Simulation summary

Task: estimate the MS-B86bl result for MgLa2FeO6 (space group C2/m) (at 6 GPa).
Answer: maximum local spin moment 1.713 μ_B

Task: estimate the vdW-DF-cx result for Ba2Ag3Se2P2 (space group I4/mmm).
Answer: DOS within ~0.2 eV of EF 0.273 states/eV per atom

Q: What does MACE-MPA-0 (machine-learned potential) give for Bi2 S1 Sr4 (space group I4/mmm)?
A: The C44 is 3.53 GPa, the Poisson's ratio (Hill) is 0.321, the speed of sound (longitudinal, polycrystalline) is 2.843 km s⁻¹, the speed of sound (shear waves, polycrystal) is 1.459 km s⁻¹ and the Debye temperature (elastic) is 144.0 K.

Task: estimate the PET-OMat-S (machine-learned potential) result for ZrCoSi (space group P63mc).
Answer: bulk elastic modulus 152 GPa

Q: What does SOGGA give for ordered In₀.₇₅Al₀.₂₅Sb₀.₃₇₅As₀.₆₂₅ (space group R3m)?
A: The ΔEf is -0.1 eV atom⁻¹.

Task: estimate the PBEsol result for Br1 Co1 La1 Nb2 O7 (space group P4/mmm) (+1.5% (001) biaxial strain, out-of-plane dimension fixed).
Answer: DOS within ~0.4 eV of EF 0.348 states/eV per atom, spin polarization ratio near the Fermi energy -74.28 %, maximum local spin moment 2.442 μ_B, strain energy 5.595 meV per atom and half-trace of the in-plane stress tensor (compression negative) 4.303 GPa

Task: estimate the PBEsol result for Ir1 W1 (space group Cmmm) (strained +4.5% in shear between [001] and [100]).
Answer: DOS within ~0.2 eV of EF 0.725 states/eV per atom, Fermi-surface average of vF 4.320 10⁵ m/s, strain energy 16.78 meV per atom and shear stress τ 7.971 GPa

Task: estimate the LDA result for Au1 Fe1 Ga2 Rh4 (space group P4/mmm).
Answer: net magnetization 0.6 μB per atom

When unstrained LiNbO3 (R3c) is measured, the optical gap is 3.78 eV (single crystal, indirect, non-reduced crystal, optical absorption).
Task: estimate the RS-DDH result for ilmenite LiNbO₃ (uniaxial strain ε = +2.25% along [11̄00]).
Answer: calculated energy gap 6.1 eV

Task: estimate the SG4 result for Mn3 V4 (space group R3̄m).
Answer: cell volume per atom 12 Å³ per atom

Q: What does rev-vdW-DF2 give for Po3 Se8 W1 (space group R3̄m)?
A: The cell volume per atom is 29 Å³ per atom.

Task: estimate the LDA result for C₁₀H₁₁NTe (space group P1̄).
Answer: calculated Eg (direct) 2.752 eV

Q: What does MS-B86bl give for Ag2Ta2Se5S (space group Cm) (+2% uniaxial strain along [010])?
A: The DOS within ~0.2 eV of EF is 0.036 states/eV per atom.

Q: What does MACE-MPA-0 (machine-learned potential) give for Nb1 Ni2 Sn2 Y1 (space group R3m)?
A: The cell volume per atom is 20 Å³ per atom.

Q: What does HSE06 give for Ag5PdSn2 (space group R3m)?
A: The calculated energy gap is 0.0 eV.

Q: What does r2SCAN give for Pb5SO8 (space group P21/c) (remark: doubtful: the cell may not be fully relaxed)?
A: The calculated Eg (direct) is 2.849 eV.